DFT results

DFT-r2SCAN run on tetragonal Mo4Rh5Zn (space group P4/mmm) finished: Mo 4d PDOS at E_F (states/eV/Mo atom) = 0.62, Rh 4d PDOS at E_F (states/eV/Rh atom) = 0.37, Zn 3d PDOS at E_F (states/eV/Zn atom) = 0.014
r²SCAN+rVV10 run on rhombohedral K2TlAsBr6 (space group R3) finished: CBM effective mass = 0.65 m_0
DFT-r2SCAN run on LaPuO2Te (space group I4mm) finished: Pu magnetic moment = 4.31 μ_B, Te magnetic moment = -0.03 μ_B
r²SCAN+rVV10 shifted to the HSE06 gap run on monoclinic IrAsS4 (space group C2/m) finished: n_∞ = 3.42, electronic dielectric constant = 11.7, index of refraction at 589 nm = 4.28, optical anisotropy Δn in the long-wavelength limit = 0.741, Δn(589 nm) = 1.521, optical absorption edge at 1 μm⁻¹ (direct transitions only) = 1.60 eV